{"compound": "CuMg2GaS4", "space_group": "I-42m", "system": "interstitial H", "method": "r2SCAN with HSE06 band edges", "(0/+) donor level above the valence band [eV]": 1.55, "(0/+) donor level below the conduction band [eV]": 1.41, "(-/0) acceptor level above the valence band [eV]": 1.59, "(-/0) acceptor level below the conduction band [eV]": 1.37}